Computed values

Crystal	Space group	Functional	Result
Rb3Ce2PuSe6 (rubidium cerium plutonium selenide)	C2/m	r²SCAN+rVV10 shifted to the HSE06 gap	theoretical energy difference ΔE (absorption onset minus band gap) 0.34 eV; absorption threshold for vertical transitions at α = 10 μm⁻¹ 4.57 eV; absorption coefficient at 589 nm from direct transitions 0.00 per μm; ideal solar conversion efficiency of a 0.5 micron thick PV cell without phonon-assisted absorption 3.2 %
Li2CrS3	C2/c	HSE06	theoretical energy gap for one spin direction 3.43 eV
Pd2InGa5 intermetallic	Immm	r2SCAN	Drude plasma energy ħΩ_p 6.39 eV; rms band velocity at the Fermi level 9.14 ×10⁵ m/s; λ × ρ0 11.5 ×10⁻¹⁶ Ω m²; minimum plasma frequency 4.55 eV; largest principal value of ωp 7.32 eV; resistivity–mean free path product along the best axis 8.90 ×10⁻¹⁶ Ω m²
URuS3 (uranium ruthenium sulfide)	Pnma	r2SCAN	electron mass parallel to the c-axis 2.9 mₑ; effective mass of electrons along the crystallographic a axis 5.1 mₑ; electron effective mass along the b axis 30 mₑ